Calculated properties

r2SCAN+D3(BJ)-ATM predicts that a niobium atom occupying a molybdenum lattice site in a sheet of MoTe2 (1 in 12) has a work function of 5.12 eV.

AM05 predicts that a (110) film of Ti3Fe2Pd (about 8 Å thick (on the ordered crystal's own axes), with Co for the outermost Fe) has a work function of 3.66 eV.

LDA predicts that a (11-20) film of Fe6Co (about 10 Å thick ({321} on the underlying cubic axes), with Al for the outermost Fe) has a work function of 4.43 eV.

PBEsol gives a (100) film of RhNi3 (about 8 Å thick ({0001} on the underlying hexagonal axes), with Pd for the outermost Ni) a work function of 5.35 eV.

r2SCAN gives a (010) slab of Ag5In2Sn2 (space group P-1, #2) (10.1 Å film) a work function of 4.04 eV.

PBEsol gives a (100) slab of USiS (space group P4/nmm, #129) (5.6 Å film) a work function of 3.71 eV.

r2SCAN predicts that a (110) slab of CrMn2Al (space group P4/mmm, #123) (4.0 Å film) (remark: doubtful) has a work function of 4.73 eV.

rVV10 predicts that a sheet of TaS5 (space group P2_1/m, #11) (2 layers) (remark: doubtful) has a work function of 5.02 eV.

r2SCAN gives the (101) surface of VW (space group P4/nmm) (8.2 Å film) a work function of 4.24 eV.

HSE06 predicts that a (100) slab of Mg4Ag3 (space group I4/mmm, #139) (6.6 Å film) has a work function of 3.35 eV.

PBEsol gives a (010) slab of BaIn4Sb2 (space group C2/m, #12) (7.6 Å film) a work function of 3.73 eV.

LDA gives a (010) slab of Y5TiN6 (space group C2/m, #12) (5.0 Å film) a work function of 2.72 eV.

vdW-DF2 gives a (11-20) slab of Ge4C (space group R-3m, #166) (5.6 Å film) a work function of 4.78 eV.

r2SCAN gives the (100) surface of Sc2Au2Zn3 (space group C2/m) (4.4 Å film) a work function of 3.65 eV.

r2SCAN gives a (001) film of Ba3Au2Ge4 (about 9 Å thick (on the ordered crystal's own axes)) a work function of 3.24 eV.

r2SCAN predicts that a (11-20) slab of Sc4Au2AgGa (space group R-3m, #166) (7.1 Å film) has a work function of 3.82 eV.